DFT results

crystal	method	remark	result
one Mn atom adsorbed on the Cu(110) slab with an applied equibiaxial tensile strain of 1.5%	transition-state theory on RPBE with r²SCAN+rVV10's prefactor	not checked against measurements; the prefactor is assumed, and may be tenfold off	per-path rate constant for adatom exchange with a surface atom at 25 °C 6.6e+09 s⁻¹; per-path rate constant for adatom exchange with a surface atom at 100 °C 2e+10 s⁻¹; per-path rate constant for adatom exchange with a surface atom at 250 °C 7.4e+10 s⁻¹
a single Zr adatom on Au(111)	transition-state theory on r²SCAN+rVV10	this method missed its lab check on barriers; the adatom is metastable, as it's lower once it enters or rearranges the surface; the prefactor is assumed, and may be tenfold off	per-path rate constant for adatom exchange with a surface atom at 25 °C 1.5e+08 s⁻¹; per-path rate constant for adatom exchange with a surface atom at 100 °C 1.2e+09 s⁻¹; per-path rate constant for adatom exchange with a surface atom at 250 °C 1.2e+10 s⁻¹; per-path rate constant for adatom exchange with a surface atom at 400 °C 4.4e+10 s⁻¹